[PBEsol ΔSCF on r2SCAN+rVV10 geometries] clean TiN(100) surface, N atom (in C9H24N3Zr; bonded to 2 C and Zr) of the adsorbed product of the step Zr(NEtMe)4 → Zr(NEtMe)3* + NEtMe*, adsorbed at an areal density of 0.86/nm² (remark: its lab check passed, but had no case like this; the product may have lower forms; the hole is probably overscreened in this small cell): N 1s core-level binding energy relative to EF (calibrated against one experimental peak) = 398.87 eV, N 1s CLS relative to the substrate component = 1.44 eV
[PBEsol ΔSCF on r2SCAN+rVV10 geometries] β-Si₃N₄(0001) slab terminated by 6.0 OH and 6.0 NH per square nanometer of surface, N atom (in C10H31N5Ta, which has no bond to the surface; bonded to H, 2 C and Ta; donating an H bond to O) of reacted Ta(NMe2)5 (turned into C10H31N5Ta (with H from the slab, with no bond to the surface)), adsorbed at an areal density of 0.67/nm² (remark: its lab check passed, but had no case like this; the surface is metastable, as it has a lower form; other products may be lower): N 1s BE (vs. E_vac of the adsorbate-free surface, one-point calibration to experiment) = 405.19 eV, N 1s CLS relative to the substrate component = 2.27 eV
[PBEsol ΔSCF on r2SCAN+rVV10 geometries] amorphous SiO₂ surface at a coverage of 4.1 OH per nm², N atom (in C2H6NZr; bonded to 2 C and Zr) of the adsorbed product of the step O-H* + (O)2Zr(NMe2)2* → (O)3Zr(NMe2)* + HNMe2 (earlier: Zr(NMe2)4 binds at O-H and loses NMe2 as HNMe2, then the grafted group loses NMe2 as HNMe2 to another O-H), adsorbed at an areal density of 0.69/nm² (remark: its lab check passed, but had no case like this; one small patch, and a learned potential made the glass; the surface is metastable, as it has a lower form; the product may have lower forms): N 1s BE (vs. E_vac of the adsorbate-free surface, one-point calibration to experiment) = 404.06 eV
[r2SCAN ΔSCF on r2SCAN+rVV10 geometries] clean m-ZrO₂(-111), N atom (bonded to H and 2 C, and to Zr of the surface) of intact adsorbed HNMe2, adsorbed at an areal density of 0.75/nm² (remark: its lab check passed, but had no case like this): N 1s BE (vs. E_vac of the adsorbate-free surface, one-point calibration to experiment) = 405.06 eV
[r2SCAN ΔSCF on r2SCAN+rVV10 geometries] hydroxylated monoclinic HfO₂(001) surface (7.6 bridging OH/nm²), N atom (bonded to 2 C and Hf, and to Hf of the surface) of intact adsorbed HfCp(NMe2)3, adsorbed at an areal density of 0.95/nm² (remark: its lab check passed, but had no case like this; partly dissociated, with a bond stretched by over 18%; at best metastable, as a reacted form is lower): N 1s BE (vs. E_vac of the adsorbate-free surface, one-point calibration to experiment) = 402.57 eV